Simulation summary

| Compound | Symmetry | System | Functional | Remark | Result |
|---|---|---|---|---|---|
| MnCoSn2O6 | R3 | (0001)-plane biaxial strain: +3%, cell clamped out of plane | CHGNet 0.3.0 (machine-learned potential) | not the ground state | energy difference ΔE with respect to the unstrained lattice 17.76 meV/atom; direction-averaged in-plane stress σ_ip (positive for tension) 8.449 GPa |
| AgAu2Sn | Pmm2 | ε_[010] = +1.2%, uniaxial | LDA | doubtful: the k-mesh, or the interpolation on it, may be too coarse | energy difference ΔE with respect to the unstrained lattice 0.819 meV/atom; longitudinal stress in uniaxial tension (+) or compression (−) 0.931 GPa |
| AgCuAl | P3m1 | applied [1-100]–[11-20] shear of +6.75% | EAM (force field) | - | energy difference ΔE with respect to the unstrained lattice 9.173 meV/atom; shear stress τ 2.745 GPa |
| EuBi2O4Br | P4/mmm | +1.2% isotropic strain within the (001) plane | PET-OMat-S (machine-learned potential) | - | energy difference ΔE with respect to the unstrained lattice 3.138 meV/atom; direction-averaged in-plane stress σ_ip (positive for tension) 2.233 GPa |
| ZrGe2SiO8 | C2 | +1.5% isotropic strain within the (001) plane | rigid-ion Morse (force field) | - | energy difference ΔE with respect to the unstrained lattice 0.577 meV/atom; direction-averaged in-plane stress σ_ip (positive for tension) 0.350 GPa |
| CoNi2Si6 | Immm | (001)-plane biaxial strain: +2.25%, cell clamped out of plane | GFN1-xTB (tight binding) | - | energy difference ΔE with respect to the unstrained lattice 10.92 meV/atom; direction-averaged in-plane stress σ_ip (positive for tension) 4.812 GPa |
| BaAg2SnSe4 | I222 | ε_[001] = -3%, uniaxial | PBEsol | - | energy difference ΔE with respect to the unstrained lattice 2.667 meV/atom; longitudinal stress in uniaxial tension (+) or compression (−) -1.050 GPa |
| ditantalum pentoxide | Pmmn | -1.2% isotropic strain within the (001) plane | SevenNet-0 (machine-learned potential) | - | energy difference ΔE with respect to the unstrained lattice 5.529 meV/atom; direction-averaged in-plane stress σ_ip (positive for tension) -5.262 GPa |
| ferroelectric sodium nitrite | - | -1.2% isotropic strain within the (100) plane | LDA | - | energy difference ΔE with respect to the unstrained lattice 0.966 meV/atom; direction-averaged in-plane stress σ_ip (positive for tension) -0.991 GPa |
| hexagonal erbium disilicide | - | -1% isotropic strain within the (0001) plane | CHGNet 0.3.0 (machine-learned potential) | - | energy difference ΔE with respect to the unstrained lattice 1.777 meV/atom; direction-averaged in-plane stress σ_ip (positive for tension) -1.628 GPa |
| HfMoN2 | P-6m2 | +1% isotropic strain within the (0001) plane | PET-MAD-S 1.6 (machine-learned potential) | - | energy difference ΔE with respect to the unstrained lattice 3.584 meV/atom; direction-averaged in-plane stress σ_ip (positive for tension) 5.361 GPa |
| zinc gallium oxide spinel | - | ε_[111] = +1.2%, uniaxial | PBEsol | - | energy difference ΔE with respect to the unstrained lattice 1.209 meV/atom; longitudinal stress in uniaxial tension (+) or compression (−) 3.335 GPa |
| Ta2Nb4AsP5 | Imm2 | ε_[001] = +1%, uniaxial | PBEsol | - | energy difference ΔE with respect to the unstrained lattice 0.903 meV/atom; longitudinal stress in uniaxial tension (+) or compression (−) 1.944 GPa |
| gallium monoarsenide | - | -1.5% isotropic strain within the (001) plane | Tersoff (force field) | - | energy difference ΔE with respect to the unstrained lattice 4.425 meV/atom; direction-averaged in-plane stress σ_ip (positive for tension) -2.139 GPa |
| InAl3O6 | R3 | +2% isotropic strain within the (0001) plane | revTPSS | - | energy difference ΔE with respect to the unstrained lattice 10.80 meV/atom; direction-averaged in-plane stress σ_ip (positive for tension) 9.302 GPa |
| Hf2VC3 | C2/m | ε_[010] = +1%, uniaxial | PET-OMAD-S (machine-learned potential) | - | energy difference ΔE with respect to the unstrained lattice 1.359 meV/atom; longitudinal stress in uniaxial tension (+) or compression (−) 3.993 GPa |
| Ga4Sb3As | P-43m | +2% strain along [001], no Poisson relaxation | SevenNet-l3i5 (machine-learned potential) | - | energy difference ΔE with respect to the unstrained lattice 1.968 meV/atom; longitudinal stress in uniaxial tension (+) or compression (−) 1.111 GPa |
| WVO4 | Cmmm | +1% biaxial strain in the (010) plane | MACE-MPA-0 (machine-learned potential) | doubtful: it relaxed to a cell whose proportions differ from the given one's by over 8% | energy difference ΔE with respect to the unstrained lattice 3.125 meV/atom; direction-averaged in-plane stress σ_ip (positive for tension) 4.266 GPa |
| K4HgCS | R3m | -2% isotropic strain within the (0001) plane | PBE | - | energy difference ΔE with respect to the unstrained lattice 3.843 meV/atom; direction-averaged in-plane stress σ_ip (positive for tension) -1.053 GPa |
| Ta2VN3 | P-6 | -2.25% isotropic strain within the (0001) plane | LAK | - | energy difference ΔE with respect to the unstrained lattice 24.04 meV/atom; direction-averaged in-plane stress σ_ip (positive for tension) -16.04 GPa |
| four-layer hexagonal barium ruthenium trioxide | - | +2% isotropic strain within the (0001) plane | CHGNet 0.3.0 (machine-learned potential) | - | energy difference ΔE with respect to the unstrained lattice 4.363 meV/atom; direction-averaged in-plane stress σ_ip (positive for tension) 2.462 GPa |
| Ti2CN | P4/mmm | +1.5% biaxial strain in the (100) plane, other dimensions held | GFN1-xTB (tight binding) | - | energy difference ΔE with respect to the unstrained lattice 8.617 meV/atom; direction-averaged in-plane stress σ_ip (positive for tension) 8.252 GPa |
| low clinoenstatite magnesium metasilicate | - | +1.6% isotropic strain within the (010) plane | PBEsol | - | energy difference ΔE with respect to the unstrained lattice 3.756 meV/atom; direction-averaged in-plane stress σ_ip (positive for tension) 3.496 GPa |
| Sr2ZnMoO6 | Fm-3m | -1% biaxial strain in the (110) plane | PBE | - | energy difference ΔE with respect to the unstrained lattice 2.117 meV/atom; direction-averaged in-plane stress σ_ip (positive for tension) -2.466 GPa |